First-principles data

formula, space group, system, functional, remark, bulk elastic modulus [GPa], measured
W-Zn compound WZn6, "Fm-3m, #225", -, r2SCAN meta-GGA, -, 113, -
magnesium tin sulfide Mg2SnS4, "I-42m, #121", -, DFT (PBEsol), -, 28, -
Co-Pd compound Co2Pd7, "P-31m, #162", -, EAM (force field), -, 202, -
Ta3SiC, "Cmcm, #63", -, DFT (PBEsol), -, 255, -
rubidium copper silver selenide RbCuAg2Se2, "C2/m, #12", -, PET-OMat-S (machine-learned potential), -, 12, -
Mn-Co-Al compound Mn2Co3Al, "Cmmm, #65", -, PET-OMat-S (machine-learned potential), -, 194, -
Y6Sc2CN, P4/mmm, -, SevenNet-0 (machine-learned potential), -, 65, -
SiC, "Pnnm, #58", -, DFT (PBEsol), -, 206, "SiC (cubic, F-43m): bulk modulus 210 GPa (293 K, polycrystal average from single-crystal data)"
La-Fe-Ir-Sn compound La2FeIr4Sn3, "P-4m2, #115", in the unit cell of La2FeIr4Ge3, DFT (PBEsol), -, 251, -
C14H4Te12, "P2_1, #4", -, PET-OMat-S+D3(BJ) (machine-learned potential), -, 13, -
lanthanum iridium palladium silicide La2Ir3PdSi4, "P-4m2, #115", -, r2SCAN meta-GGA, -, 163, -
Li2Bi2O2SSe, "P4mm, #99", -, SevenNet-l3i5+D3(BJ) (machine-learned potential), -, 73, -
LiGeP, "P6_3mc, #186", -, PET-MAD-S 1.6 (machine-learned potential), -, 46, -
cesium potassium lead arsenide CsKPb2As2, "P3m1, #156", -, PET-OMat-S+D3(BJ) (machine-learned potential), -, 23, -
Nb-Pd compound NbPd2, "Immm, #71", -, PET-OMat-S (machine-learned potential), -, 182, -
Ti-Fe-Ni compound TiFeNi2, "I4/mmm, #139", in the unit cell of TiFePt2, DFT (PBEsol), doubtful, 69, -